## c-silicon, hafnium interstitial defect, charge +2, spin 1, about C3v symmetry, nucleus: Si with 4 Si at 2.33 to 2.52 Å and 1 Hf at 2.52 Å, 2.52 Å from the atom with the most spin, mean of 3 alike
r2SCAN on HSE06 geometries results
remark: the ground state is unsure
net spin on the atom (in its Voronoi cell): 0.043 electrons